Relaxed structures from a DFT study of these cases:
- C on Ga's site with added H near the interface of Si3N4 on the polar faces of GaN
- C on Ga's site near the interface of Si3N4 on the polar faces of GaN

They can include metastable forms and reference structures, such as a clean host or a free molecule. Learned potentials proposed many of the starting structures, and made any amorphous part.

A periodic cell (CGa74H21N146Si50, net moment 1 μB), relaxed in r2SCAN:
292
Lattice="11.4786 0 0 -0.4415 11.4701 0 -0.2932 -0.2245 23.9293" pbc="T T T"
H 7.236 10.303 0.015
N 10.153 1.222 0.438
N 0.024 6.619 0.539
N 9.175 4.393 0.678
N 1.679 0.42 0.835
N 6.984 1.955 0.785
N 3.831 2.703 0.836
N 0.755 3.555 0.831
N 6.124 4.969 0.761
N 3.051 5.762 0.849
N 2.159 8.847 0.822
N 10.53 9.625 0.777
N 4.295 11.082 0.776
N 8.295 7.344 0.917
N 5.253 8.067 0.88
N 7.409 10.396 1.004
Ga 8.727 2.488 1.245
Ga 10.126 7.828 1.34
Ga 9.225 10.962 1.311
Ga 6.52 0.266 1.443
Ga 0.396 1.668 1.352
Ga 5.684 3.16 1.405
Ga 10.942 4.86 1.412
Ga 4.742 6.25 1.407
Ga 1.78 7.016 1.353
Ga 0.833 10.171 1.38
Ga 3.365 0.891 1.451
Ga 2.576 4.075 1.461
Ga 7.837 5.548 1.452
Ga 6.987 8.604 1.541
Ga 3.909 9.328 1.482
N 0.347 1.727 3.328
N 8.785 2.489 3.26
N 10.958 4.812 3.327
N 1.689 7.074 3.335
N 10.096 7.83 3.302
N 9.211 10.923 3.293
N 6.52 0.186 3.393
N 3.464 0.935 3.401
N 5.644 3.244 3.363
N 2.562 3.988 3.401
N 7.864 5.53 3.367
N 4.806 6.303 3.374
N 6.988 8.599 3.444
N 3.902 9.352 3.4
N 0.804 10.109 3.357
Ga 1.672 0.44 3.979
Ga 10.082 1.227 3.982
Ga 7.002 1.983 3.96
Ga 3.892 2.721 4.028
Ga 0.796 3.493 3.994
Ga 9.201 4.251 3.975
Ga 6.091 5.014 4.014
Ga 3.018 5.791 3.981
Ga -0.054 6.579 3.994
Ga 8.332 7.316 3.994
Ga 2.117 8.844 4.006
Ga 10.52 9.629 3.966
Ga 7.439 10.412 3.99
Ga 5.218 8.068 4.05
Ga 4.333 11.144 4.053
N 10.084 1.212 5.948
N 6.998 1.971 5.93
N 0.804 3.485 5.946
N 9.206 4.253 5.92
N 3.015 5.787 5.94
N -0.062 6.548 5.932
N 8.317 7.318 5.927
N 10.515 9.621 5.943
N 7.434 10.399 5.941
N 1.678 0.445 5.955
N 3.891 2.726 5.978
N 6.101 5.013 5.95
N 5.215 8.079 5.981
N 2.127 8.856 5.953
N 4.33 11.144 5.997
Ga 10.082 7.806 6.538
Ga 6.545 0.195 6.601
Ga 3.437 0.952 6.625
Ga 0.369 1.716 6.632
Ga 8.752 2.48 6.591
Ga 5.663 3.23 6.596
Ga 2.566 4.01 6.606
Ga 10.972 4.761 6.587
Ga 7.87 5.527 6.558
Ga 4.776 6.282 6.602
Ga 1.706 7.066 6.591
Ga 6.992 8.606 6.572
Ga 3.889 9.353 6.615
Ga 0.823 10.136 6.575
Ga 9.185 10.909 6.565
N 8.754 2.465 8.543
N 5.655 3.219 8.544
N 10.984 4.757 8.522
N 7.873 5.531 8.479
N 4.787 6.272 8.543
N 1.719 7.081 8.517
N 10.085 7.808 8.484
N 6.987 8.622 8.5
N 6.537 0.18 8.562
N 3.424 0.947 8.581
N 0.375 1.702 8.607
N 2.563 4.006 8.561
N 3.876 9.346 8.552
N 0.807 10.126 8.588
N 9.194 10.888 8.562
Ga 10.51 9.577 8.895
Ga 9.203 4.286 9.125
Ga 5.231 8.066 9.142
Ga 10.078 1.206 9.219
Ga 6.983 1.966 9.194
Ga 3.884 2.74 9.217
Ga 6.131 5.004 9.168
Ga 3.007 5.792 9.211
Ga -0.045 6.563 9.186
Ga 8.31 7.322 9.167
Ga 2.127 8.829 9.239
Ga 7.419 10.373 9.203
Ga 4.305 11.127 9.179
Ga 1.688 0.429 9.299
Ga 0.819 3.503 9.26
N 9.204 4.323 11.049
N 0.042 6.548 11.026
N 8.243 7.356 11.005
N 6.152 4.958 11.117
N 5.214 8.052 11.073
N 4.258 11.092 11.118
N 10.047 1.208 11.16
N 6.986 1.951 11.163
N 3.886 2.748 11.171
N 3.042 5.796 11.151
N 2.128 8.845 11.198
N 7.406 10.402 11.168
N 1.705 0.41 11.282
N 0.821 3.483 11.256
Ga 10.966 4.902 11.622
Ga 6.448 0.155 11.722
Ga 8.764 2.575 11.699
Ga 7.907 5.663 11.673
Ga 4.824 6.243 11.696
Ga 7.007 8.558 11.661
Ga 3.926 9.271 11.745
Ga 5.66 3.217 11.767
Ga 1.654 7.037 11.795
Ga 3.486 0.975 11.861
Ga 0.337 1.697 11.875
Ga 2.591 4.059 11.913
Ga 9.006 11.064 12.009
N 10.512 9.8 12.097
Ga 1.036 10.134 12.125
C 10.618 8.711 12.769
H 0.181 1.483 13.411
H 3.764 1.133 13.454
N 6.081 0.019 13.561
N 8.921 2.976 13.56
N 10.806 5.211 13.588
N 8.148 5.839 13.621
N 5.037 6.103 13.605
N 10.064 7.891 13.612
N 6.965 8.329 13.585
N 2.948 4.279 13.798
N 1.456 7.121 13.761
N 4.077 8.68 13.755
N 5.561 3.141 13.862
N 8.98 0.039 13.987
H -0.009 4.529 13.996
N 1.649 9.828 14.023
H 6.537 3.377 14.08
Si 9.162 4.598 14.08
Si 8.354 7.465 14.106
H 4.285 9.622 14.123
Si 5.499 7.616 14.193
Si 4.554 4.656 14.35
Si -0.126 6.775 14.271
H 0.443 2.651 14.447
Si 2.429 8.33 14.507
H 9.292 11.016 14.516
Si 5.548 1.348 14.576
Si 6.919 11.212 14.649
Si 8.791 1.758 14.742
N 0.548 3.394 15.146
N 7.21 1.408 15.305
Si 2.176 3.899 15.261
Si 0.922 10.6 15.286
N 1.513 0.809 15.519
N 9.205 4.333 15.746
N 10.683 10.627 15.677
N 3.367 2.731 15.849
N 8.496 7.905 15.811
N 4.635 0.448 15.919
N 10.082 1.837 15.918
N 5.709 7.648 15.909
N 6.575 10.184 15.937
N -0.386 6.784 16.002
N 4.703 4.83 16.087
Si 10.613 3.456 16.17
N 2.82 8.027 16.195
Si -0.117 0.797 16.278
Si 3.012 1.174 16.294
H 9.049 5.116 16.369
N 1.947 5.247 16.396
Si 7.047 8.601 16.431
Si 9.807 7.589 16.884
Si 4.395 7.918 16.917
N 1.299 10.027 16.924
Si 5.257 10.863 16.933
Si 4.535 3.34 16.984
H 6.408 2.053 17.061
Si 3.444 5.391 17.201
Si 0.499 5.74 17.157
Si -0.359 10.193 17.307
N 11.07 4.203 17.612
Si 2.52 9.153 17.619
N 4.256 9.566 17.551
N 5.688 2.355 17.724
H 6.805 6.036 17.825
N 2.58 1.352 17.937
N 10.304 8.908 17.937
N -0.156 0.311 18.001
N 9.389 6.433 18.067
N 4.074 6.685 18.109
N 7.1 8.76 18.146
N 6.854 0.117 18.178
N 3.489 3.999 18.198
H 2.034 0.611 18.35
N 0.601 6.741 18.585
H 8.736 2.129 18.653
Si 7.921 5.982 18.782
Si 2.665 2.73 18.94
Si 7.372 10.354 18.88
N 9.636 2.196 19.123
Si 10.056 3.875 19.051
Si 5.913 1.269 19.154
N 8.35 4.419 19.327
N 2.109 8.833 19.346
Si 10.357 0.676 19.421
Si 10.559 6.504 19.361
N 8.977 10.661 19.504
Si 10.107 9.286 19.643
Si 6.501 8.116 19.713
Si 4.276 6.265 19.829
Si 1.6 7.256 19.948
N 4.973 -0.071 19.951
N 1.286 3.019 19.964
N 3.803 2.296 20.126
N 10.92 4.972 20.07
N 5.424 4.891 20.169
N 7.496 6.849 20.237
N 2.56 5.849 20.273
N 9.893 7.758 20.31
N 4.895 7.913 20.274
N 6.636 9.744 20.312
N 6.397 2.467 20.37
Si 7.11 4.033 20.433
N 2.138 0.307 20.509
Si 1.116 4.644 20.613
N -0.031 9.877 20.596
Si 1.716 10.052 20.588
Si 3.771 0.734 20.795
Si 4.892 3.358 20.759
Si 4.778 9.727 20.802
N 10.985 0.924 21.134
Si 1.125 1.587 21.053
H -0.391 10.692 21.11
Si 8.689 7.359 21.465
H 0.157 8.222 21.523
N 0.697 7.357 21.564
N 3.135 9.865 21.678
Si 7.256 10.084 21.913
N 8.358 0.275 22.141
N 7.359 4.295 22.17
N 0.765 4.819 22.319
N 8.201 8.735 22.313
N 4.511 3.628 22.415
N 9.54 6.016 22.358
N 5.528 10.139 22.402
H 7.558 0.813 22.496
N 4.074 0.93 22.471
Si 9.797 1.248 22.498
N 1.671 2.29 22.535
N 10.115 3.023 22.514
H 5.492 6.112 22.564
Si -0.171 6.227 22.648
Si 8.963 4.385 22.833
Si 5.781 4.713 22.942
Si 3.423 2.396 23.046
Si 0.375 3.341 23.04
Si 4.048 10.819 22.957
H 1.922 8.624 23.729
H 10.166 9.386 23.685
H 7.951 7.268 23.835
H 4.994 7.894 23.789

A periodic cell (CGa74H21N146Si50, charge -2, net moment 1 μB), relaxed in r2SCAN:
292
Lattice="11.4786 0 0 -0.4415 11.4701 0 -0.2932 -0.2245 23.9293" pbc="T T T"
H 7.227 10.283 0.015
N 10.158 1.216 0.431
N 0.029 6.619 0.53
N 9.176 4.395 0.673
N 1.674 0.413 0.828
N 6.98 1.947 0.785
N 3.83 2.699 0.837
N 0.756 3.551 0.829
N 6.128 4.963 0.767
N 2.151 8.84 0.833
N 10.525 9.618 0.784
N 4.293 11.074 0.771
N 3.045 5.756 0.855
N 8.291 7.341 0.918
N 5.248 8.06 0.89
N 7.404 10.386 1.003
Ga 8.727 2.476 1.26
Ga 9.22 10.958 1.327
Ga 0.389 1.658 1.366
Ga 5.683 3.149 1.418
Ga 10.941 4.857 1.424
Ga 4.737 6.241 1.422
Ga 1.773 7.01 1.376
Ga 10.125 7.821 1.354
Ga 0.823 10.168 1.399
Ga 6.52 0.258 1.458
Ga 3.355 0.883 1.46
Ga 2.572 4.068 1.475
Ga 7.842 5.545 1.467
Ga 3.9 9.323 1.493
Ga 6.984 8.597 1.562
N 0.333 1.708 3.343
N 8.773 2.474 3.274
N 10.95 4.8 3.341
N 10.085 7.819 3.312
N 9.198 10.91 3.304
N 6.507 0.171 3.405
N 3.443 0.919 3.409
N 5.628 3.229 3.371
N 2.547 3.972 3.411
N 7.854 5.522 3.38
N 4.791 6.287 3.383
N 1.672 7.062 3.355
N 3.882 9.339 3.41
N 0.787 10.097 3.367
N 6.978 8.587 3.462
Ga 1.652 0.416 4.019
Ga 10.067 1.205 4.013
Ga 6.99 1.97 3.978
Ga 3.874 2.702 4.046
Ga 0.78 3.473 4.016
Ga 9.191 4.235 3.992
Ga 6.08 4.999 4.026
Ga 3 5.776 4
Ga -0.075 6.57 4.027
Ga 8.33 7.308 4.026
Ga 2.093 8.837 4.038
Ga 10.504 9.616 3.998
Ga 7.435 10.403 4.022
Ga 5.202 8.056 4.061
Ga 4.315 11.13 4.066
N 6.974 1.956 5.942
N 9.19 4.231 5.934
N 1.644 0.403 5.994
N 10.063 1.176 5.982
N 3.865 2.696 5.996
N 0.782 3.458 5.968
N 6.081 4.991 5.959
N 2.993 5.76 5.954
N -0.093 6.54 5.965
N 8.312 7.304 5.956
N 5.188 8.059 5.987
N 2.089 8.845 5.985
N 10.491 9.602 5.956
N 7.422 10.386 5.969
N 4.302 11.126 6.006
Ga 6.518 0.178 6.607
Ga 8.734 2.454 6.606
Ga 5.636 3.208 6.613
Ga 2.541 3.982 6.627
Ga 10.954 4.745 6.608
Ga 7.855 5.509 6.567
Ga 4.756 6.261 6.61
Ga 1.685 7.046 6.608
Ga 10.071 7.827 6.631
Ga 6.97 8.587 6.578
Ga 3.858 9.334 6.625
Ga 3.397 0.92 6.655
Ga 0.345 1.685 6.67
Ga 0.754 10.098 6.685
Ga 9.185 10.861 6.654
N 10.967 4.73 8.542
N 7.846 5.5 8.483
N 4.765 6.243 8.548
N 1.708 7.047 8.529
N 6.952 8.597 8.497
N 6.481 0.176 8.56
N 3.364 0.909 8.616
N 8.722 2.448 8.558
N 5.613 3.195 8.563
N 2.534 3.969 8.584
N 10.07 7.828 8.563
N 3.852 9.323 8.559
N 9.17 10.841 8.628
N 0.347 1.664 8.651
N 0.722 10.065 8.683
Ga 9.183 4.267 9.132
Ga 5.207 8.04 9.14
Ga 10.037 1.169 9.233
Ga 6.952 1.948 9.203
Ga 3.844 2.695 9.239
Ga 6.109 4.978 9.176
Ga 2.989 5.757 9.216
Ga -0.069 6.551 9.194
Ga 8.291 7.299 9.154
Ga 7.366 10.364 9.176
Ga 4.261 11.103 9.189
Ga 0.789 3.463 9.29
Ga 2.099 8.804 9.251
Ga 1.63 0.35 9.37
Ga 10.43 9.543 9.411
N 0.083 6.501 11.03
N 8.169 7.308 10.982
N 9.195 4.319 11.056
N 6.133 4.917 11.126
N 5.206 8.015 11.067
N 7.242 10.411 11.119
N 4.188 11.071 11.135
N 9.986 1.197 11.176
N 6.955 1.944 11.176
N 3.841 2.676 11.202
N 3.06 5.725 11.155
N 2.192 8.762 11.194
N 0.795 3.42 11.298
N 1.621 0.26 11.396
N 9.999 9.566 11.49
Ga 10.963 4.879 11.634
Ga 6.991 8.562 11.624
Ga 6.363 0.162 11.711
Ga 8.736 2.581 11.709
Ga 7.884 5.641 11.68
Ga 4.828 6.22 11.695
Ga 3.943 9.24 11.745
Ga 5.618 3.19 11.772
Ga 1.703 6.978 11.786
Ga 3.402 0.902 11.891
Ga 0.281 1.614 11.915
Ga 2.572 4.009 11.923
Ga 8.861 11.031 11.906
Ga 1.018 9.866 12.239
C 10.704 8.913 12.429
N 10.177 8.12 13.448
H 3.886 1.174 13.516
H 0.087 1.486 13.458
N 6.06 -0.01 13.556
N 8.922 3.038 13.562
N 10.824 5.313 13.59
N 8.214 5.935 13.604
N 5.083 6.107 13.604
N 7.002 8.385 13.558
N 1.513 7.161 13.748
N 2.969 4.294 13.799
N 4.14 8.668 13.766
N 8.974 0.046 13.935
N 5.563 3.153 13.855
H 0.034 4.673 14.016
Si 8.471 7.593 13.989
H 6.545 3.365 14.064
Si 9.19 4.671 14.075
H 4.353 9.62 14.104
N 1.778 9.843 14.096
Si -0.11 6.934 14.196
Si 5.57 7.619 14.18
Si 4.579 4.666 14.341
H 0.44 2.705 14.399
H 9.292 11.02 14.442
Si 5.48 1.332 14.524
Si 2.507 8.33 14.526
Si 6.917 11.232 14.621
Si 8.787 1.783 14.708
N 0.561 3.424 15.121
N 7.203 1.422 15.254
Si 2.192 3.915 15.255
Si 0.985 10.616 15.305
N 1.542 0.833 15.512
N 9.223 4.38 15.739
N 8.572 8.001 15.74
N 10.737 10.636 15.668
N 4.641 0.451 15.935
N 10.09 1.856 15.887
N 3.381 2.748 15.854
N 5.771 7.655 15.904
N 6.594 10.212 15.925
N -0.349 6.866 15.956
Si 10.623 3.48 16.14
N 4.725 4.846 16.081
Si -0.1 0.816 16.241
N 2.873 8.023 16.215
Si 3.031 1.191 16.302
H 9.11 5.17 16.361
N 1.971 5.267 16.388
Si 7.103 8.634 16.391
Si 9.843 7.648 16.843
Si 4.457 7.926 16.918
Si 5.283 10.878 16.924
H 6.412 2.055 17.027
Si 4.556 3.357 16.975
N 1.352 10.062 16.952
Si 0.516 5.788 17.111
Si 3.468 5.411 17.192
Si -0.314 10.227 17.306
N 11.087 4.237 17.58
Si 2.568 9.159 17.621
N 4.305 9.57 17.559
N 5.713 2.371 17.709
H 6.83 6.057 17.796
N 2.597 1.375 17.942
N 10.342 8.943 17.931
N -0.137 0.346 17.977
N 9.413 6.477 18.025
N 4.121 6.691 18.107
N 7.148 8.781 18.12
N 6.884 0.139 18.168
N 3.514 4.019 18.194
H 2.058 0.632 18.358
H 8.758 2.158 18.628
N 0.625 6.768 18.557
Si 7.95 6.011 18.747
Si 2.687 2.754 18.937
Si 7.404 10.375 18.864
Si 10.079 3.904 19.02
Si 5.943 1.29 19.139
N 9.657 2.225 19.098
N 8.371 4.449 19.303
Si 10.581 6.533 19.327
N 2.143 8.842 19.345
Si 10.382 0.706 19.4
N 9.005 10.688 19.491
Si 10.131 9.309 19.631
Si 6.53 8.137 19.689
Si 4.302 6.28 19.824
N 4.998 -0.048 19.939
Si 1.619 7.268 19.934
N 1.303 3.038 19.953
N 10.94 5 20.042
N 3.819 2.317 20.128
N 5.444 4.907 20.169
N 7.52 6.865 20.209
N 2.581 5.864 20.261
N 9.912 7.777 20.29
N 4.926 7.931 20.263
N 6.66 9.762 20.293
N 6.421 2.492 20.353
Si 7.129 4.066 20.418
N 2.162 0.321 20.501
Si 1.127 4.659 20.604
N -0.006 9.894 20.586
Si 1.741 10.065 20.58
Si 3.794 0.751 20.788
Si 4.915 3.372 20.76
Si 4.803 9.745 20.79
Si 1.144 1.602 21.041
N 11.005 0.944 21.108
H -0.363 10.716 21.093
Si 8.711 7.369 21.448
N 0.713 7.363 21.548
H 0.175 8.228 21.511
N 3.16 9.878 21.665
Si 7.276 10.097 21.901
N 8.375 0.285 22.126
N 7.372 4.312 22.16
N 0.771 4.824 22.307
N 9.553 6.024 22.341
N 8.217 8.744 22.291
N 4.529 3.632 22.415
N 5.547 10.154 22.386
H 7.582 0.816 22.507
N 4.092 0.937 22.466
Si 9.821 1.248 22.5
N 1.686 2.302 22.525
N 10.127 3.029 22.506
H 5.503 6.111 22.57
Si -0.159 6.236 22.646
Si 8.974 4.391 22.833
Si 3.434 2.399 23.048
Si 0.384 3.345 23.039
Si 5.796 4.714 22.953
Si 4.063 10.824 22.956
H 1.908 8.614 23.74
H 10.165 9.384 23.692
H 7.944 7.259 23.836
H 4.991 7.884 23.8

A periodic cell (CGa74H21N146Si50, charge -3), relaxed in r2SCAN:
292
Lattice="11.4786 0 0 -0.4415 11.4701 0 -0.2932 -0.2245 23.9293" pbc="T T T"
H 7.268 10.264 0.014
N 10.169 1.216 0.42
N 0.037 6.628 0.517
N 9.177 4.399 0.665
N 1.687 0.415 0.821
N 6.989 1.946 0.773
N 3.833 2.703 0.834
N 0.759 3.558 0.824
N 6.136 4.961 0.765
N 3.058 5.757 0.845
N 2.166 8.841 0.828
N 10.539 9.619 0.782
N 4.297 11.078 0.77
N 8.302 7.342 0.918
N 5.263 8.06 0.888
N 7.419 10.383 1.004
Ga 8.736 2.474 1.263
Ga 9.238 10.96 1.331
Ga 0.399 1.659 1.361
Ga 5.694 3.146 1.418
Ga 10.943 4.862 1.425
Ga 4.748 6.242 1.424
Ga 1.783 7.01 1.367
Ga 10.139 7.822 1.356
Ga 0.839 10.169 1.398
Ga 6.534 0.257 1.452
Ga 3.365 0.886 1.466
Ga 2.578 4.074 1.474
Ga 7.852 5.546 1.47
Ga 3.915 9.323 1.492
Ga 6.997 8.596 1.567
N 0.355 1.705 3.338
N 8.793 2.471 3.275
N 10.967 4.795 3.343
N 1.695 7.059 3.347
N 10.109 7.816 3.312
N 9.223 10.906 3.305
N 6.534 0.168 3.401
N 3.468 0.918 3.411
N 5.652 3.226 3.371
N 2.568 3.971 3.409
N 7.876 5.519 3.382
N 4.813 6.283 3.383
N 3.909 9.337 3.408
N 0.814 10.095 3.365
N 7.002 8.584 3.465
Ga 1.676 0.416 4.019
Ga 10.09 1.202 4.014
Ga 7.017 1.965 3.985
Ga 3.899 2.703 4.045
Ga 0.8 3.469 4.017
Ga 9.211 4.228 4
Ga 6.105 4.996 4.03
Ga 3.022 5.773 3.999
Ga -0.052 6.565 4.023
Ga 8.356 7.304 4.03
Ga 2.12 8.832 4.032
Ga 10.53 9.613 3.999
Ga 7.464 10.399 4.027
Ga 5.228 8.052 4.062
Ga 4.345 11.128 4.065
N 9.22 4.216 5.945
N 1.684 0.404 5.994
N 10.097 1.163 5.984
N 7.013 1.948 5.952
N 3.905 2.698 5.995
N 0.815 3.449 5.97
N 6.119 4.987 5.965
N 3.029 5.753 5.954
N -0.056 6.529 5.962
N 8.35 7.295 5.962
N 5.229 8.051 5.989
N 2.132 8.836 5.979
N 10.535 9.594 5.957
N 7.465 10.376 5.976
N 4.346 11.122 6.005
Ga 6.566 0.168 6.617
Ga 3.443 0.919 6.645
Ga 8.776 2.436 6.625
Ga 5.678 3.203 6.615
Ga 2.573 3.975 6.626
Ga 10.986 4.735 6.608
Ga 7.895 5.501 6.577
Ga 4.79 6.254 6.61
Ga 1.718 7.039 6.603
Ga 10.113 7.819 6.628
Ga 7.011 8.58 6.584
Ga 3.9 9.329 6.618
Ga 0.373 1.678 6.673
Ga 0.802 10.095 6.672
Ga 9.23 10.848 6.665
N 10.999 4.714 8.543
N 7.894 5.492 8.499
N 1.745 7.039 8.526
N 7.002 8.586 8.506
N 6.546 0.159 8.573
N 3.433 0.915 8.606
N 8.778 2.414 8.587
N 5.668 3.191 8.567
N 2.57 3.961 8.586
N 4.803 6.236 8.55
N 10.126 7.815 8.561
N 3.91 9.318 8.552
N 9.241 10.803 8.644
N 0.374 1.654 8.658
N 0.804 10.071 8.665
Ga 9.222 4.24 9.146
Ga 5.255 8.033 9.136
Ga 7 1.936 9.215
Ga 3.897 2.703 9.232
Ga 6.152 4.977 9.177
Ga 3.023 5.75 9.212
Ga -0.031 6.529 9.192
Ga 8.347 7.298 9.157
Ga 2.162 8.794 9.229
Ga 7.438 10.347 9.2
Ga 4.323 11.098 9.182
Ga 1.694 0.372 9.326
Ga 10.081 1.115 9.292
Ga 0.821 3.451 9.289
Ga 10.552 9.516 9.407
N 0.107 6.453 11.024
N 8.244 7.325 10.992
N 9.221 4.273 11.075
N 6.178 4.936 11.129
N 5.248 8.002 11.066
N 7.335 10.374 11.145
N 4.263 11.071 11.133
N 6.997 1.933 11.19
N 3.902 2.708 11.199
N 3.078 5.729 11.152
N 2.265 8.758 11.174
N 1.729 0.342 11.339
N 10.024 1.063 11.257
N 0.82 3.398 11.299
N 10.868 9.385 11.537
Ga 10.986 4.843 11.636
Ga 7.017 8.536 11.644
Ga 6.447 0.144 11.726
Ga 8.79 2.511 11.737
Ga 7.931 5.643 11.676
Ga 4.846 6.214 11.691
Ga 3.998 9.239 11.737
Ga 5.68 3.206 11.78
Ga 1.707 6.991 11.764
Ga 3.494 0.938 11.85
Ga 0.321 1.594 11.916
Ga 2.59 4.011 11.912
Ga 1.118 9.996 12.063
Ga 8.924 10.853 12.114
C 9.939 9.102 12.459
H 3.945 1.229 13.545
H 0.171 1.466 13.466
N 10.01 8.135 13.474
N 6.065 0.006 13.566
N 8.908 3.026 13.585
N 10.778 5.318 13.577
N 8.16 5.919 13.623
N 5.034 6.125 13.607
N 6.948 8.369 13.579
N 1.447 7.174 13.714
N 2.948 4.293 13.793
N 4.083 8.695 13.762
N 5.558 3.191 13.851
H -0.002 4.705 14.026
N 1.629 9.839 14.009
N 8.935 0.092 14.057
H 6.53 3.402 14.098
Si 9.156 4.665 14.075
Si -0.193 6.967 14.123
Si 8.386 7.57 14.064
H 4.3 9.642 14.112
Si 5.507 7.635 14.186
Si 4.556 4.675 14.336
H 0.403 2.718 14.389
Si 5.42 1.347 14.503
Si 2.427 8.353 14.486
H 9.245 11.063 14.574
Si 6.876 11.274 14.681
Si 8.738 1.804 14.763
N 0.527 3.438 15.112
Si 2.16 3.924 15.242
N 7.137 1.462 15.301
Si 0.906 10.632 15.26
N 1.501 0.841 15.51
N 9.191 4.392 15.743
N 10.673 10.668 15.667
N 8.489 7.979 15.792
N 4.589 0.442 15.933
N 10.056 1.884 15.931
N 3.343 2.751 15.851
N -0.403 6.896 15.919
N 5.706 7.668 15.91
N 6.536 10.217 15.947
Si 10.598 3.503 16.142
N 4.692 4.849 16.079
N 2.813 8.056 16.181
Si -0.134 0.841 16.257
Si 2.993 1.192 16.299
H 9.072 5.186 16.357
N 1.939 5.286 16.366
Si 7.034 8.64 16.417
Si 9.801 7.656 16.845
Si 4.386 7.941 16.906
N 1.295 10.064 16.905
Si 5.226 10.886 16.934
H 6.362 2.053 17.014
Si 4.519 3.361 16.969
Si 0.481 5.821 17.078
Si 3.43 5.413 17.183
Si -0.36 10.239 17.293
N 11.067 4.266 17.572
Si 2.509 9.179 17.599
N 4.245 9.578 17.561
N 5.669 2.371 17.705
H 6.804 6.072 17.8
N 2.559 1.38 17.939
N 10.3 8.958 17.926
N -0.158 0.353 17.984
N 9.389 6.486 18.029
N 4.059 6.706 18.094
N 7.098 8.79 18.136
N 6.846 0.145 18.172
N 3.475 4.025 18.186
H 2.01 0.645 18.355
N 0.596 6.79 18.533
H 8.749 2.174 18.607
Si 7.925 6.024 18.751
Si 2.657 2.76 18.935
Si 7.366 10.385 18.869
Si 10.06 3.923 19.013
Si 5.91 1.301 19.136
N 9.641 2.242 19.093
N 8.349 4.46 19.298
Si 10.561 6.549 19.322
N 2.098 8.863 19.327
Si 10.357 0.72 19.402
N 8.971 10.704 19.488
Si 10.1 9.325 19.63
Si 6.5 8.144 19.701
Si 4.268 6.29 19.811
N 4.969 -0.038 19.937
N 1.276 3.048 19.948
Si 1.59 7.282 19.913
N 10.923 5.016 20.034
N 3.795 2.327 20.123
N 5.415 4.919 20.152
N 2.549 5.875 20.246
N 7.496 6.874 20.215
N 6.395 2.504 20.344
N 9.887 7.791 20.284
N 4.893 7.936 20.257
N 6.631 9.771 20.3
Si 7.11 4.072 20.414
N 2.137 0.332 20.499
Si 1.105 4.671 20.597
N -0.037 9.908 20.585
Si 1.711 10.077 20.576
Si 3.769 0.76 20.788
Si 4.891 3.385 20.752
Si 4.774 9.756 20.789
Si 1.121 1.614 21.039
N 10.985 0.953 21.099
H -0.392 10.729 21.092
N 0.693 7.373 21.524
Si 8.692 7.38 21.45
H 0.153 8.237 21.497
N 3.132 9.886 21.658
Si 7.251 10.111 21.905
N 8.355 0.296 22.13
N 7.362 4.316 22.151
N 0.758 4.833 22.299
N 9.541 6.035 22.335
N 8.195 8.757 22.286
N 4.518 3.639 22.409
N 5.52 10.159 22.383
H 7.571 0.825 22.534
N 4.075 0.943 22.462
Si 9.813 1.25 22.505
N 1.676 2.312 22.517
N 10.121 3.037 22.499
H 5.495 6.108 22.566
Si -0.169 6.248 22.641
Si 8.967 4.397 22.829
Si 3.424 2.406 23.048
Si 0.374 3.354 23.037
Si 5.791 4.714 22.955
Si 4.043 10.83 22.958
H 1.924 8.619 23.735
H 10.187 9.389 23.689
H 7.952 7.256 23.836
H 5.008 7.885 23.798
